With WC, we obtain for RhLaF6 in R-3, no. 148 a computed smallest direct gap of 1.872 eV. Calculations on SnAuNi in I4/mmm, no. 139 (uniaxial strain ε = -1.5% along [100]) with SevenNet-0 (machine-learned potential) (remark: without LO-TO splitting) yield a highest Γ-point phonon frequency of 184 cm-1.